DFT results

1. RuCoNiAl intermetallic [F4̄3m], (110) surface, slab thickness = 6.1 Å: PBEsol mean distance to the closest neighbouring atom 2.434 angstrom, film thickness (nucleus to nucleus) 4.342 angstrom, minimum nearest-neighbour distance 2.386 angstrom
2. ZrTi₅N₆ (zirconium titanium nitride) [C2/m]: PBEsol density of states within about 0.4 eV of the Fermi energy 0.396 states/eV per atom, shear modulus (VRH average) 187.6 GPa, modulus of elasticity (Hill average) 462.4 GPa
3. ZrTi₂N₃ (zirconium titanium nitride) [Immm], (010) surface, slab thickness = 8.7 Å: PET-OMat-S (machine-learned potential) surface formation energy 1.1 J m-2
4. wurtzite magnesium telluride, neutral Li in an interstitial position, 36-atom cell, Te-rich growth conditions: PBE (remark: doubtful) formation energy 0.8 eV
5. WMoS4 [Cm], sheet, 1 layer: PET-OMAD-S+D3(BJ) (machine-learned potential) cleaving energy 0.9 J m-2
6. YSc₂N₃ (yttrium scandium nitride) [Immm], (010) surface, slab thickness = 9.3 Å: LDA electron work function 3.7 eV
7. delta-molybdenum mononitride [P6₃mc], neutral vacancy on the Mo sublattice (site 1 of 2), 32-atom supercell: PBE density of states within about 0.4 eV of the Fermi energy 0.439 states/eV per atom
8. Mg₂Sn₂SiGeO₁₀ [Cm]: r²SCAN computed energy gap 2.8 eV